Computed values

Q: What does hybrid DFT (HSE06) give for IrLi2AgH6 (space group P-3m1) ((0001) in-plane biaxial strain of +1%, no out-of-plane cell relaxation)?
A: The computed E_gap is 3.18 eV.

Task: estimate the SCAN0 result for AgBa2SbO6 (space group I4/m) (+2.4% uniaxial deformation along [001], cell otherwise fixed).
Answer: computed E_gap 3.08 eV

Q: What does rev-vdW-DF2 give for AgYSi (space group P-62m) (cell parameters taken from LuAgSi)?
A: The computed E_gap is 0.00 eV.

Task: estimate the GLLB-SC result for SnCd2Se3S (space group Cm).
Answer: computed E_gap 2.35 eV

Q: What does DFT (r2SCAN) give for Co4MoNb (space group F-43m) (cell parameters taken from MnNbCo4)?
A: The computed E_gap is 0.00 eV.

Q: What does HISS give for CuNiPdY3Si3 (space group P-6) (+1.2% (0001) biaxial strain)?
A: The computed E_gap is 0.00 eV.

Q: What does DD-RSH-CAM give for ScY3O6 (space group R-3) (at 16 GPa)?
A: The computed E_gap is 7.96 eV.

Task: estimate the r2SCAN+rVV10+SOC result for 1T-NbS2 (at 0.5 GPa).
Answer: computed E_gap 0.00 eV
In the lab, NbS2 (phase not stated) at ambient pressure shows a band gap of 0 eV (a metal, no gap).

Task: estimate the rSCAN result for CuZnHgBSe4 (space group I-4) (+1% uniaxial strain along [100], other dimensions held).
Answer: computed E_gap 0.51 eV

Task: estimate the B3PW91 result for bismuthinite (Bi2S3).
Answer: computed E_gap 2.44 eV
Experiment gives it a band gap of 1.28 eV.

Task: estimate the DFT (r2SCAN) result for Eu2CN2Cl2 (space group C2/m).
Answer: computed E_gap 0.98 eV

Task: estimate the r2SCAN+D3(BJ) result for BiSeCl (space group P21/m).
Answer: computed E_gap 1.39 eV

Q: What does hybrid DFT (HSE06) give for MgPb4S2Se3 (space group R-3m)?
A: The computed E_gap is 0.81 eV.

Q: What does HSE06+D3(BJ) give for Nb2Re2S5Te3 (space group P3m1) (+1% biaxial strain in the (0001) plane)?
A: The computed E_gap is 0.00 eV.

Task: estimate the DFT (r2SCAN) result for SrRbCsH4 (space group Cmcm) (cell parameters taken from CsRbCaH4).
Answer: computed E_gap 3.26 eV

Q: What does SCAN give for AuSbO2 (space group R-3m) (remark: doubtful: the gap is so narrow that the bands may be crossed or inverted)?
A: The computed E_gap is 0.03 eV.

Q: What does hybrid DFT (HSE06) give for CdZn2Co6Si3 (space group Cmmm)?
A: The computed E_gap is 0.00 eV.

Q: What does LDA (VWN) give for Mo2Zr2CN3 (space group Imm2)?
A: The computed E_gap is 0.00 eV.

Task: estimate the PBEsol+DMFT result for full-Heusler GaCo2Zr (+1% (001) biaxial strain).
Answer: computed E_gap 0.00 eV

Q: What does hybrid DFT (HSE06) give for WV2Si6 (space group C222)?
A: The computed E_gap is 0.00 eV.

Q: What does hybrid DFT (HSE06) give for SnCdCu2Te4 (space group I-42m) (+3% [110] uniaxial strain)?
A: The computed E_gap is 0.57 eV.

Q: What does PBE0@PBE give for Rb2Sn2O3 (space group R-3m) (+2.4% shear strain between [1-100] and [0001])?
A: The computed E_gap is 2.32 eV.

Q: What does DFT (r2SCAN) give for Rh (+2% uniaxial deformation along [110], cell otherwise fixed)?
A: The computed E_gap is 0.00 eV.
Experiment gives unstrained Rh (Fm-3m) a band gap of 0 eV (a metal, no gap).

Q: What does HSEsol give for Ag2CdZn3Ga2S8 (space group P1) (+1.5% uniaxial strain along [010])?
A: The computed E_gap is 2.54 eV.